- LiNaS2 in P3m1: DFT-PBE average volume per atom 19.9 Å³ per atom
- MnCl2 in P-3m1: PBE+D2 (remark: not the ground state) average volume per atom 22.7 Å³ per atom
- CoFeB in Ima2, +0.75% (001) biaxial strain: PET-OMat-S (machine-learned potential) average volume per atom 9.0 Å³ per atom
- K2NiF4-type Ba2RuO4 in I4/mmm: SevenNet-l3i5 (machine-learned potential) average volume per atom 15.9 Å³ per atom
- ZnAg2O4 in I41/amd: MACE-MPA-0 (machine-learned potential) average volume per atom 13.8 Å³ per atom
- MoWSe4 in P-3m1, external pressure of 1.5 GPa: DFT (LDA) average volume per atom 19.3 Å³ per atom
- MoW2Si6 in C222, +0.5% (001) biaxial strain: DFT-r2SCAN average volume per atom 13.4 Å³ per atom
- Pt6CoHf in P4/mmm: DFT-PBEsol average volume per atom 15.0 Å³ per atom
- AuCuO in Cmme: DFT (LDA) average volume per atom 14.3 Å³ per atom
- Hg4SSeTe2 in P-42m: DFT-PBEsol average volume per atom 30.8 Å³ per atom
- Nb3AsP2 in Cm, +0.75% biaxial strain in the (001) plane: DFT-PBE average volume per atom 16.7 Å³ per atom
- Zn2As3I in C2/c, uniaxial strain ε = -0.75% along [010]: DFT-PBE average volume per atom 24.2 Å³ per atom